Computed values

compound & space group & system & method & remark & result \\
\hline
SiC & P6_3mc & 4H, relaxed (pure) shear in the (0001)[2-1-10] system & r²SCAN & - & ε⊥ (normal to the slip plane) at shear strain γ = 1.4% 0.0 %; ε⊥ (normal to the slip plane) at shear strain γ = 3.5% 0.0 %; ε⊥ (normal to the slip plane) at shear strain γ = 7% 0.1 %; ε⊥ (normal to the slip plane) at shear strain γ = 10.5% 0.2 %; ε⊥ (normal to the slip plane) at shear strain γ = 14% 0.3 %; ε⊥ (normal to the slip plane) at shear strain γ = 17.5% 0.5 % \\
α-cristobalite SiO2(101) surface with 4.9 single silanols/nm² & - & etch step (*CH2)(*O)2SiF + HF(g) + NH3(g) → (*CH2)(*O)SiF2 + *OH + NH3(g) (HF breaking the Si-O back bond, with NH3 as the proton's relay; CH2 in place of one of the site's O neighbours), simulation box with 1.63 nm² in-plane area & r2SCAN+rVV10 & not checked against measurements; a better way to the gas may need less & desorption energy of the gas-phase product 0.64 eV \\
Y substituting for W adjacent to V_S in free-standing monolayer 2H-WS2 & - & - & rev-vdW-DF2 & a lower bound, as the guest's own compounds aren't counted; not checked against measurements & E_f(q = 0), W-rich, μ_Y = μ(hcp Y) 1.98 eV; E_f(q = 0), S-rich, μ_Y = μ(hcp Y) 0.73 eV \\
the gas-phase dissociative electron attachment e⁻ + PtOBr2 → PtOBr + Br⁻ & - & - & CCSD(T)//ωB97X-D3(BJ) & not checked against measurements; a ground state's spin is unsure & Eth (thermochemical, 0 K) -1.64 eV \\